First-principles data

| formula | symmetry | system | functional | remark | result |
|---|---|---|---|---|---|
| LiO3Cl | P21/m | - | PBEsol | doubtful | hole effective mass (harmonic mean over directions) 2.862 m0 |
| MoSe2 | - | sheet, +1.5% biaxial strain in its plane | r2SCAN | doubtful | hole effective mass (harmonic mean over directions) 0.560 m0 |
| TaSbO5 | Pm | - | PBE+U | - | hole effective mass (harmonic mean over directions) 2.044 m0 |
| SrSnO₂ | P2₁/m | - | r2SCAN | - | hole effective mass (harmonic mean over directions) 3.077 m0 |
| thenardite-type Ag₂SO₄ | - | -1% isotropic strain within the (100) plane | PBEsol | - | hole effective mass (harmonic mean over directions) 1.174 m0; E_strained − E_unstrained 0.735 meV atom⁻¹; average in-plane normal stress (+ tensile, − compressive) -0.791 GPa |
| LaLuIn₂O₆ | R32 | - | PBEsol | doubtful | hole effective mass (harmonic mean over directions) 1.291 m0 |
| SrAl₂ZrO₆ | I4̄2m | - | PBEsol | - | hole effective mass (harmonic mean over directions) 0.975 m0 |
| NaCuI2 | R-3m | - | r2SCAN+rVV10 | - | hole effective mass (harmonic mean over directions) 1.110 m0 |
| Li4TiCO6 | C2 | -2% biaxial strain in the (001) plane | r2SCAN | doubtful | hole effective mass (harmonic mean over directions) 2.247 m0 |
| ordered Ba₀.₅Ca₀.₅TiO₃ | Imm2 | +1% isotropic strain within the (100) plane | PBEsol | doubtful | hole effective mass (harmonic mean over directions) 1.368 m0 |
| ordered Mo₀.₇₅W₀.₂₅S₂ | Imm2 | - | rev-vdW-DF2 | - | hole effective mass (harmonic mean over directions) 0.762 m0 |
| Mg₂CdZn₃Te₆ | P3m1 | - | PBEsol | - | hole effective mass (harmonic mean over directions) 0.301 m0 |
| La₂ScAlO₆ | R3̄ | - | r2SCAN | doubtful | hole effective mass (harmonic mean over directions) 1.043 m0 |
| ordered W₀.₅Mo₀.₅Se₂ | P6̄m2 | +1% isotropic strain within the (0001) plane | GLLB-SC | - | hole effective mass (harmonic mean over directions) 0.851 m0 |
| ordered In₀.₅Ga₀.₅AlO₃ | Cm | -1% uniaxial strain parallel to [100] | PBE | doubtful | hole effective mass (harmonic mean over directions) 4.463 m0 |
| In2Ga2AlP5 | R3m | - | PBEsol | - | hole effective mass (harmonic mean over directions) 0.214 m0 |